{"formula": "B2Al4As5P", "sg": "#156", "xc": "r2SCAN+D3(BJ)", "orientationally averaged effective hole mass (harmonic average) [m0]": 0.280}
{"formula": "MgSn3C4N8", "sg": "#166", "xc": "DFT (PBEsol)", "orientationally averaged effective hole mass (harmonic average) [m0]": 0.505, "G_VRH [GPa]": 24.86, "VRH Young's modulus [GPa]": 66.76, "elastic stiffness c11 [GPa]": 88.63, "elastic stiffness c12 [GPa]": 40.57}